Simulation summary

Task: estimate the DFT (PBEsol) result for LiInO$_{2}$ (space group P4/mmm).
Answer: atomic volume 10.4 Å^3/atom